Computed values

According to DFT-r2SCAN, DyPd2Si (Pnma) has a ρ of 9.61 g/cm^3, a signed distance to the hull of all other phases (positive above) of -8 meV/atom and a D(EF) of 0.34 per eV per atom.
At the r2SCAN+rVV10 level, RaSr2Cl6 (Immm) shows a ρ of 3.75 g/cm^3, a signed distance to the hull of all other phases (positive above) of 27 meV/atom and a cohesive energy Ec of 4.41 eV/atom.
At the r2SCAN+U level, SrGdMoO4 (Cmc21) shows a ρ of 6.76 g/cm^3 and a signed distance to the hull of all other phases (positive above) of 100 meV/atom.
At the DFT-r2SCAN level, La5NiPb2 (I4/mcm) shows a ρ of 7.52 g/cm^3, a cohesive energy Ec of 4.26 eV/atom and a D(EF) of 0.58 per eV per atom.
At the r2SCAN+rVV10 level, KCoO2 (I-42d) shows a ρ of 3.78 g/cm^3, a signed distance to the hull of all other phases (positive above) of 33 meV/atom and a cohesive energy Ec of 4.39 eV/atom. In the lab, KCoO2 (tetragonal, P4/nmm) shows a density of 3.65 g/cm³ (powder, directly measured, not X-ray density).
According to DFT-PBE, EuCo5P3 (Cmcm) has a ρ of 7.65 g/cm^3, a cohesive energy Ec of 4.91 eV/atom and a D(EF) of 0.93 per eV per atom.
According to DFT-PBEsol, RbLaF4 (I41/amd) has a ρ of 4.68 g/cm^3.
According to r2SCAN+rVV10, TlF2 (P21/c) has a ρ of 7.93 g/cm^3 and a cohesive energy Ec of 3.39 eV/atom.
At the DFT-r2SCAN level, TlNbF3 (Pm-3m) shows a ρ of 7.03 g/cm^3, a signed distance to the hull of all other phases (positive above) of 348 meV/atom and a cohesive energy Ec of 4.40 eV/atom.
At the DFT-r2SCAN level, MnFe2CoB4 (Pm) shows a ρ of 6.94 g/cm^3, a cohesive energy Ec of 5.55 eV/atom and a D(EF) of 0.418 per eV per atom.
According to DFT-PBE, CsHo2CuSe4 (Cmcm) has a ρ of 6.37 g/cm^3 and a signed distance to the hull of all other phases (positive above) of 18 meV/atom.
At the DFT-PBE level, caesium hexafluorophosphate (R-3m) shows a ρ of 3.19 g/cm^3, a signed distance to the hull of all other phases (positive above) of -204 meV/atom and a cohesive energy Ec of 4.19 eV/atom.
At the DFT-r2SCAN level, RuPdGa2 (Fm-3m) shows a ρ of 10.38 g/cm^3, a cohesive energy Ec of 4.47 eV/atom and a D(EF) of 0.41 per eV per atom.
At the DFT-r2SCAN level, Li4Ta2O7 (P4mm) shows a ρ of 5.56 g/cm^3, a signed distance to the hull of all other phases (positive above) of 186 meV/atom and a cohesive energy Ec of 5.85 eV/atom.
According to DFT-PBE, MoO2Cl2 (C2/m) has a ρ of 2.70 g/cm^3 and a cohesive energy Ec of 4.59 eV/atom. In experiments on MoO2Cl2 (phase not stated), the density is 3.31 g/cm³ (290 K).
At the r2SCAN+rVV10 level, BeCN2 (I-4m2) shows a ρ of 2.17 g/cm^3 and a cohesive energy Ec of 5.87 eV/atom.